First-principles data

Y2ScNbO7 (yttrium scandium niobium oxide) (space group Cm), under biaxial strain of +2.4% in the (010) plane by DFT-PBE -> d_max from O to its first coordination shell 2.391 angstrom, (010) out-of-plane strain -3.005 %
WMoO6 (tungsten molybdenum oxide) (space group Pmma), under biaxial strain of -1% in the (100) plane by DFT-PBE -> d_max from O to its first coordination shell 1.913 angstrom, (100) out-of-plane strain 0.125 %
HfTi3O8 (hafnium titanium oxide) (space group Immm) by DFT-PBEsol -> d_max from O to its first coordination shell 2.056 angstrom
Ta2O5 (tantalum oxide) (space group Cmmm), [100] axis strained uniaxially by +1.5% by DFT-PBE -> d_max from O to its first coordination shell 2.209 angstrom, mean transverse strain ε_trans -0.421 %
monoclinic HfO2, [010] axis strained uniaxially by -3% by DFT-PBE -> d_max from O to its first coordination shell 2.280 angstrom, mean transverse strain ε_trans 1.119 %
Mg4HfSiO8 (space group C2/m), [010] axis strained uniaxially by +1% by DFT-PBE -> d_max from O to its first coordination shell 2.127 angstrom, mean transverse strain ε_trans -0.283 %
Ca2Mg2OF6 (space group Pmmn) by DFT-PBEsol -> d_max from O to its first coordination shell 2.237 angstrom
Ca2RuO4 (calcium ruthenium oxide) (space group Cmce), under biaxial strain of -2% in the (001) plane by DFT (r2SCAN) -> d_max from O to its first coordination shell 2.227 angstrom, (001) out-of-plane strain 2.454 %
Na3LiNb4O12 (space group C2), -0.75% biaxial strain in the (001) plane by DFT (r2SCAN) -> d_max from O to its first coordination shell 2.284 angstrom, (001) out-of-plane strain 0.245 %
LaAlO3 (space group Imma) by DFT (r2SCAN) -> d_max from O to its first coordination shell 1.901 angstrom
Cd3In2GeO8 (space group Cm), +1.5% biaxial strain in the (001) plane by DFT-PBE -> d_max from O to its first coordination shell 2.277 angstrom, (001) out-of-plane strain -2.453 %
SnSi2O6 (space group C2/c), under biaxial strain of +0.5% in the (100) plane by DFT-PBEsol -> d_max from O to its first coordination shell 1.682 angstrom, (100) out-of-plane strain -0.329 %
GaAlO3 (space group Cm), +1% uniaxial strain along [010] by DFT-PBE -> d_max from O to its first coordination shell 2.087 angstrom, mean transverse strain ε_trans -0.245 %
NbVO5 (niobium vanadium oxide) (space group Cm), under 4 GPa by DFT-PBEsol -> d_max from O to its first coordination shell 2.160 angstrom, relative volume change -2.796 %
Pb2OFCl (space group Cmme) by DFT-PBE -> d_max from O to its first coordination shell 2.341 angstrom
LaScSi2O7 (space group C2), under biaxial strain of +0.8% in the (010) plane by DFT (r2SCAN) -> d_max from O to its first coordination shell 1.678 angstrom, (010) out-of-plane strain -0.857 %
AlNbO4 (aluminum niobium oxide) (space group Cmmm) by DFT-PBE -> d_max from O to its first coordination shell 1.996 angstrom
TiVO4 (titanium vanadium oxide) (space group P21/c), under biaxial strain of -0.5% in the (001) plane by DFT (r2SCAN) -> d_max from O to its first coordination shell 1.976 angstrom, (001) out-of-plane strain 0.406 %
gamma-TaNO, [100] axis strained uniaxially by -1.6% by DFT-PBEsol -> d_max from O to its first coordination shell 1.983 angstrom, mean transverse strain ε_trans 0.496 %
InGaScAlO6 (space group Cm), -1.2% biaxial strain in the (001) plane by DFT-PBEsol -> d_max from O to its first coordination shell 2.057 angstrom, (001) out-of-plane strain 0.833 %
Rb2WO4 (space group C2/m), +1.5% biaxial strain in the (001) plane by DFT-PBEsol -> d_max from O to its first coordination shell 1.785 angstrom, (001) out-of-plane strain -0.685 %
TiNbO4 (titanium niobium oxide) (space group Cmmm), [001] axis strained uniaxially by +2% by DFT-PBE -> d_max from O to its first coordination shell 2.045 angstrom, mean transverse strain ε_trans -0.648 %
SrCaTi2O6 (strontium calcium titanium oxide) (space group Cmmm), under biaxial strain of +2% in the (001) plane by DFT (r2SCAN) -> d_max from O to its first coordination shell 1.994 angstrom, (001) out-of-plane strain -1.294 %
TaNbO5 (tantalum niobium oxide) (space group C2/m), under 4 GPa by DFT (r2SCAN) -> d_max from O to its first coordination shell 2.161 angstrom, relative volume change -1.719 %